Computed values

According to r2SCAN+rVV10, the reaction SiH4(g) → SiH3* + H* (dissociative adsorption) at two neighbouring rebonded atoms at a step's foot (bare Si and bare Si) on adsorbate-free Si(001)-2×1 with SB steps in the rebonded configuration (surface supercell of 4.73 nm²) (remark: a structure isn't fully relaxed; the steps were kept buckled, though a level form with spins is lower in some methods) has a Si-Si bond length of the newly formed bond in the product of 2.34 Å and a d(H-Si) of the new bond, product of 1.49 Å. According to r2SCAN+rVV10, the reaction SiH4(g) → SiH3* + H* (dissociative adsorption) at the two atoms of one dimer (bare Si and bare Si) on clean Si(001)-2×1 with one P atom just underneath the site (surface supercell of 2.36 nm²) has a Si-Si bond length of the newly formed bond in the product of 2.34 Å and a d(H-Si) of the new bond, product of 1.49 Å. At the r2SCAN+rVV10 level, the reaction SiH2Cl2(g) → SiHCl2* + H* (dissociative adsorption) at the two atoms of one dimer (bare Si and bare Si) on clean Si(001)-2×1 with one Ge atom just underneath the site (surface supercell of 2.36 nm²) shows a Si-Si bond length of the newly formed bond in the product of 2.32 Å and a d(H-Si) of the new bond, product of 1.49 Å. According to r2SCAN+rVV10, the reaction SiH2Cl2(g) → SiH2Cl* + Cl* (dissociative adsorption) at the two atoms of one dimer (bare Si and bare Si) on H-terminated Si0.75Ge0.25(001)-(2×1) apart from the reaction site (surface supercell of 2.41 nm²) (remark: one random arrangement of the alloy) has a Si-Si bond length of the newly formed bond in the product of 2.33 Å and a d(Cl-Si) of the new bond, product of 2.09 Å. According to r2SCAN+rVV10, the reaction Si-H* + SiMe3(NMe2) → Si-SiMe3* + HNMe2 (SiMe3(NMe2) = (dimethylamino)trimethylsilane) on (101) surface of α-cristobalite SiO2 with 4.9 Si–H bonds per nm² (supercell area of 1.63 nm²) has a length of the new Si-Si bond in the product of 2.35 Å. At the r2SCAN+rVV10 level, the reaction SiHCl(g) → SiHCl* (addition to dangling bonds; the Si atom bridges the two sites) at two neighbouring top atoms (bare Si and bare Si) on 4H-SiC(0001) that is otherwise covered with H (surface supercell of 0.98 nm²) shows a length after reaction of the shorter of the two Si-Si bonds formed of 2.45 Å and a length after reaction of the longer of the two Si-Si bonds formed of 2.46 Å. According to r2SCAN+rVV10, the reaction Si2H6(g) → Si2H5* + H* (dissociative adsorption) at the two atoms of one dimer (bare Si and bare Si) on uncovered Si0.25Ge0.75(001) growth surface with 2×1 surface symmetry (surface supercell of 2.51 nm²) (remark: one random arrangement of the alloy) has a Si-Si bond length of the newly formed bond in the product of 2.34 Å and a d(H-Si) of the new bond, product of 1.49 Å. At the r2SCAN+rVV10 level, the reaction SiH4(g) → SiH3* + H* (dissociative adsorption) at the two atoms of one dimer (bare Si and bare Si) on clean Si(001)-2×1, with one Sn atom in the nearest like top site that isn't bonded to the site (2.36 nm² cell) shows a Si-Si bond length of the newly formed bond in the product of 2.34 Å and a d(H-Si) of the new bond, product of 1.49 Å.